1. amorphous phase of In-Ga-Zn-O with 1:3:6 cation stoichiometry, H atom (neighbours Zn at 1.61 Å (which has 3 O), Zn at 1.65 Å (3 O); nearest O at 2.55 and 2.65 Å) at interstitial H (charge -1; as H on metal; nearest metals Zn at 1.6 Å, Zn at 1.6 Å, In at 2.7 Å, Zn at 3.1 Å and Zn at 3.2 Å): r²SCAN (remark: such values missed their lab check, which had only other elements; a learned potential made the glass; usually not the lowest form at this charge; includes a lasting rearrangement of the glass) C_Q (e²qQ/h) of ²H 0.075 MHz, quadrupolar asymmetry parameter ηQ 0.37